DFT results

Crystal; Symmetry; System; Method; Mean nearest-neighbour (NN) spacing [Å]; Film thickness measured between the outermost atomic centers [Å]; min. internuclear distance [Å]
TaHfN2; P-6m2; (11-20) facet, film 4.5 angstroms in thickness; LDA; 2.027; 2.925; 1.969